Calculated properties

compound, symmetry, case, method, energy relative to the unstrained cell [meV/atom], "mean in-plane stress, positive in tension [GPa]"
ordered Mg0.125Cd0.375Zn0.5O, P3m1, biaxially strained by +2% in the (0001) plane, MACE-MPA-0 (machine-learned potential), 5.107, 2.849
Hf8C3N3, C2/m, biaxially strained by +1% in the (001) plane, PET-OMAD-S (machine-learned potential), 3.465, 4.021
rhombohedral sodium niobate, R3c, "+2.4% biaxial strain parallel to (0001), zero out-of-plane strain", WC, 11.36, 5.833
Zn3In2S6, P3m1, +3.6% biaxial strain in the (0001) plane, r2SCAN+D4, 19.16, 3.642